First-principles data

Within r2SCAN+rVV10, Bi2ZnS4 [Fd-3m] is found to have an E_form of -0.51 eV atom⁻¹.
Within r2SCAN+U+rVV10, Fr2CrBr4 [I4/mmm] is found to have a Vzz(Fr) of 0.67 ×10²¹ V/m², an EFG asymmetry (Fr) of 0.00, a Vzz(Cr) of 4.31 ×10²¹ V/m², an EFG asymmetry (Cr) of 0.00, a Cr quadrupolar coupling constant CQ (absolute value) of 15.6 MHz and a highest Cr NQR frequency of 7.82 MHz.
hafnium triselenide (HfSe3) [P21/m] was studied in r2SCAN+rVV10, where its 5d-projected electron count per Hf site in the occupied bands equals 2.8, its 4p-projected electron count per Se site in the occupied bands equals 4.3 and its DOS-weighted average of E − E_VBM over occupied Se 4p states equals -2.94 eV.
CsAg2ZrCl8 [P-1] was studied in r2SCAN+rVV10, where its volume equals 27.0 Å3/atom.
AlVO3 [P21/m] was studied in DFT-HSE06, where its magnitude of the largest V magnetic moment within atomic spheres equals 1.56 μ_B.
EuGa2Te4 [Cccm] was studied in r2SCAN+rVV10, where its E_form equals -0.85 eV atom⁻¹.
thallous carbonate (Tl2CO3) [C2/m] was studied in r2SCAN+rVV10, where its hole density-of-states effective mass equals 3.4 m_0, its valence band effective density of states Nv at 300 K equals 1.5e+20 cm^-3 and its energy separation between the two highest valence bands equals 0.09 eV.
Within DFT-r2SCAN, NiCo2PdTe6 [R3] is found to have a Curie point Tc of 258 K, a TMF of 348 K, a Curie–Weiss temperature of 348 K and a magnon bandwidth of 390 meV.
Within DFT-r2SCAN, Sr2CePaN4 [P2/m] is found to have a DOS at the Fermi level (SOC included) of 0.40 per eV per atom.
BaCoF5 [P212121] was studied in r2SCAN+U, where its single-crystal elastic constant C11 equals 41.7 GPa, its single-crystal elastic constant C12 equals 36.0 GPa, its single-crystal elastic constant C13 equals 25.5 GPa, its single-crystal elastic constant C22 equals 77.6 GPa, its single-crystal elastic constant C23 equals 32.2 GPa and its single-crystal elastic constant C33 equals 117 GPa.
CaRuSi2 [P21/m] was studied in DFT-r2SCAN, where its E_form equals -0.69 eV atom⁻¹.
Within r2SCAN shifted to the HSE06 gap, K2NaSnF8 [P2/m] is found to have a long-wavelength refractive index of 1.38, an electronic dielectric constant of 1.92, a real part of the complex refractive index at 589 nm of 1.40, a long-wavelength birefringence of 0.103, a birefringence at 589 nm of 0.121 and a Vd of 46.
BiIn2CrO6 [R3] was studied in r2SCAN+U, where its Cr quadrupolar coupling constant CQ (absolute value) equals 0.359 MHz and its highest Cr NQR frequency equals 0.179 MHz.
Within DFT-r2SCAN, Ta3RuN [Cmcm] is found to have an average imaginary part of the interband relative permittivity (800–2500 nm) of 42.
Ti3Ni2Au3 [P-62m] was studied in DFT-r2SCAN, where its single-crystal elastic constant C11 equals 277 GPa, its single-crystal elastic constant C12 equals 136 GPa, its single-crystal elastic constant C13 equals 120 GPa, its single-crystal elastic constant C33 equals 210 GPa and its single-crystal elastic constant C44 equals 54.8 GPa.
Within DFT-r2SCAN, Ti2Ni2InBi [I-42d] is found to have a Vzz(Ti) of -1.64 ×10²¹ V/m², an EFG asymmetry (Ti) of 0.99, a Ti quadrupolar coupling constant CQ (absolute value) of 9.79 MHz, a highest Ti NQR frequency of 1.88 MHz, a Vzz(Ni) of 2.90 ×10²¹ V/m² and an EFG asymmetry (Ni) of 0.94.
Within DFT-r2SCAN, MgCu5Zn2 [P4/mmm] is found to have an average imaginary part of the interband relative permittivity (800–2500 nm) of 8.2.
Mg2RhIrSn4 [Amm2] was studied in DFT-r2SCAN, where its DOS at the Fermi level (SOC included) equals 0.30 per eV per atom.
La2V2N3 [C2/m] was studied in DFT-r2SCAN, where its V–N nearest-neighbor distance equals 1.99 Å and its La–N nearest-neighbor distance equals 2.45 Å.
Within DFT-r2SCAN, rubidium magnesium hydride (RbMgH3) [R-3m] is found to have a m* of holes parallel to the (001) plane of 1.3 m_0 and a c-axis hole mass mh,c of 0.86 m_0.
Sc5Ru2 [C2/c] was studied in DFT-r2SCAN, where its ε1 at 633 nm equals 5.2 and its imaginary part of the dielectric function at 633 nm equals 20.
FeIr5In4 [P4/mmm] was studied in DFT-r2SCAN, where its largest sphere-integrated spin magnetisation equals 3.42 μ_B.
Ag(AsF6)F [Pnma] was studied in DFT-r2SCAN, where its volumetric mass density equals 3.98 g cm⁻³.
silver(II) chloride (AgCl2) [C2/m] was studied in r2SCAN+rVV10, where its separation of the two highest valence bands in the VBM spin channel equals 0.14 eV.
AgHfTeO6 [C2/c] was studied in r2SCAN shifted to the HSE06 gap, where its refractive index nb at 589 nm equals 2.38, its n (λ = 589 nm, E at 43° to c) equals 2.55 and its principal refractive index at 589 nm (44° from a) equals 4.23.
Within DFT-r2SCAN, LiLaZn2Ge2 [P-3m1] is found to have a 5d-projected electron count per La site in the occupied bands of 2.3, an occupied La 5d band center relative to the Fermi level of -2.75 eV, a 4f-projected electron count per La site in the occupied bands of 0.2, an occupied La 4f band center relative to the Fermi level of -1.62 eV, a 3d-projected electron count per Zn site in the occupied bands of 10 and an occupied Zn 3d band center relative to the Fermi level of -7.86 eV.
V8Ge2C3N3 [P-3m1] was studied in DFT-r2SCAN, where its V–C nearest-neighbor distance equals 2.00 Å, its V–N nearest-neighbor distance equals 2.03 Å and its V–Ge nearest-neighbor distance equals 2.66 Å.
Within DFT-r2SCAN, CaTi(BO3)2 [R-3] is found to have a Ti quadrupolar coupling constant CQ (absolute value) of 4.09 MHz, a highest Ti NQR frequency of 0.877 MHz, a Vzz(B) of 2.76 ×10²¹ V/m², an EFG asymmetry (B) of 0.00, a B quadrupolar coupling constant CQ (absolute value) of 2.71 MHz and a highest B NQR frequency of 1.35 MHz.
Within DFT-r2SCAN, Zr2IrZn16 [R3m] is found to have a DOS at the Fermi level (SOC included) of 0.25 per eV per atom and a spin-orbit-corrected cohesive energy E_coh of 2.39 eV atom⁻¹.
Within DFT-r2SCAN, TaCoNiZn [F-43m] is found to have an imaginary part of the dielectric constant due to interband transitions at 0.5 eV of 11, an imaginary part of the dielectric constant due to interband transitions at 0.75 eV of 17, an imaginary part of the dielectric constant due to interband transitions at 1 eV of 18, an imaginary part of the dielectric constant due to interband transitions at 1.25 eV of 19, an imaginary part of the dielectric constant due to interband transitions at 1.5 eV of 23 and an imaginary part of the dielectric constant due to interband transitions at 2 eV of 32.
CuFe2Cl8 [C2/m] was studied in r2SCAN+U+rVV10, where its Vzz(Cu) equals 20.8 ×10²¹ V/m², its EFG asymmetry (Cu) equals 0.03, its Cu quadrupolar coupling constant CQ (absolute value) equals 110 MHz, its highest Cu NQR frequency equals 55.2 MHz, its Vzz(Fe) equals -5.03 ×10²¹ V/m² and its EFG asymmetry (Fe) equals 0.18.
Within DFT-r2SCAN, L12 TiCo3 is found to have a Vzz(Ti) of 0.00 ×10²¹ V/m², a Vzz(Co) of -0.28 ×10²¹ V/m², an EFG asymmetry (Co) of 0.00, a Co quadrupolar coupling constant CQ (absolute value) of 2.80 MHz and a highest Co NQR frequency of 0.600 MHz.